Computed values

1. Cd2TeSe (space group Pna21): HSE06 hybrid DFT calculated least direct gap 1.56 eV
2. NaLiMn₂As₂ (space group P4/nmm): HSE06 hybrid DFT calculated least direct gap 1.74 eV
3. Cu₃MgSi₄O₁₂ (space group Pmc2₁): r2SCAN+U calculated least direct gap 2.72 eV
4. ordered Mg₀.₂₅Zn₀.₇₅Se (space group I4̄2m): HSE06 hybrid DFT calculated least direct gap 2.62 eV, density 4.65 g/cm³, energy above competing phases 10 meV/atom